ωB97X-D3(BJ) run on transition state for conversion of BBr3 and HCl into BBr2Cl and HBr by homogeneous vapor-phase protonolysis, on the S = 0 spin surface finished: B-Br distance (breaking bond) = 2.16 Å, B-Br Mayer bond order (breaking bond) = 0.83, H-Cl distance (breaking bond) = 1.56 Å, H-Cl Mayer bond order (breaking bond) = 0.45, B-Cl distance (forming bond) = 1.97 Å, B-Cl Mayer bond order (forming bond) = 0.86
PBE0-D3(BJ) run on gaseous BBr3 finished: B-Br distance (centre to ligand) = 1.894 Å, intrinsic atomic orbital charge on the central B = -0.05 e, Bader charge on the central B = 1.67 e
ωB97X-D3(BJ) run on post-reaction complex of the ligand exchange BBr3 + AlH3 → BHBr2 + AlH2Br in the gas phase, singlet state finished: B-Br distance (bond that the reaction breaks) = 4.02 Å, B-Br Mayer bond order (bond that the reaction breaks) = 0.00, Al-H distance (bond that the reaction breaks) = 3.33 Å, Al-H Mayer bond order (bond that the reaction breaks) = 0.00, B-H distance (bond that the reaction forms) = 1.19 Å, B-H Mayer bond order (bond that the reaction forms) = 0.99